Calculated properties

single Mg atom adsorbed at an A-type, square-microfaceted step of Ag(111) by transition-state theory on r²SCAN+rVV10 (remark: this method missed its lab check on barriers) -> step-edge diffusion hop rate per path along the lower side of the step at 25 °C 6.1e+08 s⁻¹, step-edge diffusion hop rate per path along the lower side of the step at 100 °C 3.6e+09 s⁻¹, step-edge diffusion hop rate per path along the lower side of the step at 250 °C 2.8e+10 s⁻¹, step-edge diffusion hop rate per path along the lower side of the step at 400 °C 8.5e+10 s⁻¹
single W atom adsorbed at an A-type, square-microfaceted step of Pd(111) by transition-state theory on PBEsol (remark: the same calculation in r2SCAN+rVV10 missed its lab check on barriers; the adatom is metastable, as it's lower once it enters or rearranges the surface) -> step-edge diffusion hop rate per path along the lower side of the step at 25 °C 8.1e-05 s⁻¹, step-edge diffusion hop rate per path along the lower side of the step at 100 °C 0.18 s⁻¹, step-edge diffusion hop rate per path along the lower side of the step at 250 °C 1100 s⁻¹, step-edge diffusion hop rate per path along the lower side of the step at 400 °C 150000 s⁻¹
W adatom at a close-packed Rh(100) step by transition-state theory on r²SCAN+rVV10 with PBEsol's prefactor (remark: this method missed its lab check on barriers; the adatom is metastable, as it's lower once it enters or rearranges the surface; the program warned about an electronic state; the slab's magnetism may be an artefact) -> step-edge diffusion hop rate per path along the lower side of the step at 25 °C 4.5e-06 s⁻¹, step-edge diffusion hop rate per path along the lower side of the step at 100 °C 0.018 s⁻¹, step-edge diffusion hop rate per path along the lower side of the step at 250 °C 230 s⁻¹, step-edge diffusion hop rate per path along the lower side of the step at 400 °C 43000 s⁻¹